Computed values

The (11-20) surface of Mo3S4 (R-3) was studied in r²SCAN, where its surface energy σ equals 0.55 J/m2.

Y₁₂Si₅S₂₈ (P1) was studied in r2SCAN+rVV10, where its mass density equals 3.72 g cm⁻³, its formation energy ΔE_cp relative to the most competing phases equals -2 meV per atom and its cohesive energy per atom equals 5.49 eV/atom. In experiments on Y6Si2.5S14 (alloy, hexagonal, P63), the density is 3.749 g/cm³ (173 K, X-ray density).

the MnCo₂Ga₄ (011̄5) surface (R3̄m) was studied in r²SCAN, where its r2SCAN molecular adsorption energy of H₂ equals -0.53 eV.

A neutral In vacancy in TlIn5Se7 (P21/m) (In-rich) was studied in r2SCAN+rVV10, where its energy of formation equals 2.15 eV.

A Ge_As center in alacranite (As₈S₉) was studied in r2SCAN+rVV10, against HSE06's band edges, where its ionization energy of the deepest defect level, measured from the nearer band edge equals 0.89 eV, its defect donor level below the conduction band edge equals 2.06 eV and its E_A − E_V of the dopant equals 0.89 eV.

Within r2SCAN+U, a neutral Va_V center in CaV₄O₁₀ (P1̄) (V-rich) is found to have an energy of formation of 6.45 eV.

Within r2SCAN+rVV10, CaZn2 (Imma) is found to have a total magnetic moment per atom of 0.00 Bohr magnetons per atom.

Within HSE, inverse spinel MgIn₂O₄ (P4₁22) is found to have a calculated VBM–CBM gap of 3.09 eV.

the Rb₂Zn₅As₄ (110) surface (Cmcm) was studied in r²SCAN, where its surface energy σ equals 0.47 J/m2.

the SnMo₂O₈ (010) surface (P2/c) was studied in r²SCAN, where its surface energy σ equals 0.23 J/m2.

γ-Cu₃SbS₃ was studied in r²SCAN, where its rigidity modulus equals 17 GPa and its Young's modulus E equals 45 GPa.

Within r²SCAN, the Cu₂ZnGeSeS₃ (100) surface (Cm) (remark: may be polar) is found to have a surface energy σ of 0.55 J/m2.